First-principles data

At the GGA-PBEsol level, a 2-atom Sb nanocluster on the CH₃-capped Si(111) surface, one CH₃ per top Si atom (no chemical reaction with the support) (remark: the same calculation in r2SCAN+rVV10 missed its lab check) shows an energy of the heaped or upright form less the flat-lying form of 0.02 eV.
According to rev-vdW-DF2, a 5-atom Cu cluster on bare hexagonal La2O3(0001) (unreacted with the surface) (remark: the same calculation in r2SCAN+rVV10 missed its lab check) has an energy of the heaped or upright form less the flat-lying form of 0.03 eV.